[HSE06-D3(BJ)//r2SCAN+rVV10] fluorinated w-ZnO(10-10) (11.9 F/nm²), ligand transfer F* + BCl3 → Cl* + BFCl2, which hands Cl to a top Zn atom (originally bonded to 4 F and 1 O; already with 1 Cl in place of as many F), 1.34 nm² supercell (remark: not checked against measurements; the surface is metastable, as it has a lower form): energy of the most strongly bound state found relative to the separated reactants = -1.98 eV, reaction energy from the most strongly bound state found to the separated products = 0.89 eV
[HSE06-D3(BJ)//r2SCAN+rVV10] (111) CaF2, ligand transfer F* + TiCl4 → Cl* + TiFCl3, which hands Cl to a top Ca atom (originally bonded to 7 F), 1.52 nm² supercell (remark: not checked against measurements): energy of the most strongly bound state found relative to the separated reactants = -1.84 eV, reaction energy from the most strongly bound state found to the separated products = 1.37 eV
[rev-vdW-DF2//r2SCAN+rVV10] fluorinated (111)-oriented slab of bixbyite In2O3 with 3.4 × 10¹⁴ fluorine atoms per cm², ligand transfer F* + GaCl3 → Cl* + GaFCl2, which hands Cl to a top In atom (originally bonded to 3 O and 3 F), 1.78 nm² supercell (remark: not checked against measurements): energy of the most strongly bound state found relative to the separated reactants = -1.98 eV, reaction energy from the most strongly bound state found to the separated products = 1.95 eV
[rev-vdW-DF2//r2SCAN+rVV10] (-111) HfF4, ligand transfer F* + SiCl2(CH3)2 → Cl* + SiFCl(CH3)2, which hands Cl to a top Hf atom (originally bonded to 6 F), 1.78 nm² supercell (remark: not checked against measurements): energy of the most strongly bound state found relative to the separated reactants = -0.75 eV, reaction energy from the most strongly bound state found to the separated products = 0.56 eV